| compound | case | functional | remark | out-of-plane strain in the film's middle (relative to the bulk at the same in-plane lattice) [%] | mean out-of-plane polar cation-anion offset in the bulk [Å] |
|---|---|---|---|---|---|
| shorted KNbO<sub>3</sub>-based FeCAP (P4mm phase, (001) orientation) with Ir(001) electrodes | 17 cation planes thick, ending in NbO2, fcc Ir strained to fit the film, abrupt single-domain model | r²SCAN+rVV10 | not checked against measurements | -1.0 | 0.14 |